Simulation summary

Within PET-OMat-S (machine-learned potential), W-site Cd in D019 WIr3 in P63/mmc (on 1 of 6 sublattice sites) is found to have a ΔE_sub of 1.92 eV.